DFT results

## Si vacancy near the interface of SiO2 on the polar faces of 4H-SiC (model 4), 3.8 Å into the 4H-SiC from interface 2, the C face, (000-1), of 4H-SiC against SiO2, at a site bonded to 4 C
HISS results
remark: one site in one model; the defect moves or rebonds away from this site; the same calculation in HSE06 missed its lab check
U_eff = E(q+1) + E(q−1) − 2E(q) at q = +1: 0.78 eV
U_eff = E(q+1) + E(q−1) − 2E(q) at q = 0: -0.20 eV
U_eff = E(q+1) + E(q−1) − 2E(q) at q = -1: 0.70 eV